DFT results

Within PBEsol+U, tetragonal ordered Hf₀.₅Ti₀.₅Si₀.₅Ge₀.₅O₄ (I4̄m2) (remark: doubtful: it includes the strain energy of another functional's geometry) is found to have an energy of mixing ΔE_mix (reference states: HfTiSi₂O₈ and HfTiGe₂O₈, both in space group I4̄m2) of -3.396 meV per atom.